Computed values

compound & space group & functional & states at Fermi level with spin-orbit coupling [per eV per atom] & cohesive energy with spin-orbit coupling [eV/atom] \\
\hline
Hf5Si4 & P63/mcm & r2SCAN meta-GGA & 0.36 & 6.17 \\